DFT results

a (10-13) ruthenium grain boundary decorated with an interstitial C atom in void 1 and a substitutional S atom on the dilated lattice site was studied in r2SCAN (our DFT code, on a learned potential's structure, coarse mesh), where its grain boundary segregation energy per defect equals -1.10 eV and its specific grain-boundary energy equals -0.692 J m⁻².

Ir Σ3(111) with substitutional C at the expanded GB site was studied in r2SCAN, where its grain boundary segregation energy per defect equals -0.936 eV, its specific grain-boundary energy equals -2.16 J m⁻², its excess volume equals 0.836 Å and its specific grain boundary resistance equals 1.040 fΩ m².

Within PET-MAD (a learned potential), a Σ7 twist (0001) grain boundary in Ru with S for its roomy atom and S for its tight atom is found to have a grain boundary segregation energy per defect of -1.10 eV, a specific grain-boundary energy of 0.297 J m⁻² and an excess volume of 0.654 Å.

Within PET-MAD (a learned potential), the Ru(10-11) GB with C_i at site 2 and C_i at site 3 is found to have a grain boundary segregation energy per defect of -0.233 eV, a specific grain-boundary energy of -0.169 J m⁻² and an excess volume of 0.885 Å.

Cu Σ7(123) GB + V_Cu (loose site) + V_Cu (tight site) was studied in PET-MAD (a learned potential), where its grain boundary segregation energy per defect equals -1.18 eV, its specific grain-boundary energy equals 0.927 J m⁻² and its excess volume equals 0.249 Å.

Within r2SCAN, a Σ5(310) Mo grain boundary with C at interstitial site 1 and Cl at the loose substitutional site is found to have a grain boundary segregation energy per defect of -2.11 eV, a specific grain-boundary energy of -2.46 J m⁻², an excess volume of 1.52 Å and a specific grain boundary resistance of 1.692 fΩ m².

a Σ9(221) grain boundary in Cu with C in hole 1 and C for its roomy atom, in a 2-fold cell was studied in PET-MAD (a learned potential), where its grain boundary segregation energy per defect equals -0.948 eV, its specific grain-boundary energy equals 0.0832 J m⁻² and its excess volume equals 0.546 Å.

Within PET-MAD (a learned potential), a Σ11(113) grain boundary in Cu with O in hole 1, in a 3-fold cell is found to have a grain boundary segregation energy per defect of -0.675 eV, a specific grain-boundary energy of 0.00298 J m⁻² and an excess volume of 0.307 Å.

the Σ3(112) GB of Mo with C_i at site 1 and O_Mo at the tight site was studied in PET-MAD (a learned potential), where its grain boundary segregation energy per defect equals -1.20 eV and its excess volume equals 1.62 Å.

a Σ = 13 (510) molybdenum grain boundary with S inserted into interstice 1 was studied in PET-MAD (a learned potential), where its grain boundary segregation energy per defect equals -2.86 eV and its excess volume equals 0.469 Å.

Within PET-MAD (a learned potential), a Σ = 3 (111) boundary in molybdenum with the atom at its spacious site removed (2-fold cell) is found to have a grain boundary segregation energy per defect of -1.85 eV, a specific grain-boundary energy of 2.17 J m⁻² and an excess volume of 0.219 Å.

Within PET-MAD (a learned potential), a Σ = 13 (134) molybdenum grain boundary with C inserted into interstice 1 is found to have a grain boundary segregation energy per defect of -1.56 eV, a specific grain-boundary energy of 0.755 J m⁻² and an excess volume of 0.210 Å.

Within r2SCAN (our DFT code, relaxing), a Σ13(134) grain boundary in Cu with S in hole 1 and C in hole 2 and O for its roomy atom is found to have a grain boundary segregation energy per defect of -0.937 eV, a specific grain-boundary energy of -0.436 J m⁻² and an excess volume of 1.28 Å.

Within PET-MAD (a learned potential), a Σ3 twist (110) grain boundary in Mo with B in hole 1 and B in hole 2 is found to have a grain boundary segregation energy per defect of -1.22 eV, a specific grain-boundary energy of -1.19 J m⁻² and an excess volume of 0.478 Å.

the Ru (20-23) grain boundary with O at interstitial site 3 was studied in LDA (Quantum ESPRESSO, on a learned potential's structure), where its grain boundary segregation energy per defect equals -1.01 eV.

Within PET-MAD (a learned potential), a Σ3(112) grain boundary in W with H at interstitial sites 1 and 3 is found to have a grain boundary segregation energy per defect of -0.554 eV, a specific grain-boundary energy of -0.712 J m⁻² and an excess volume of 0.357 Å.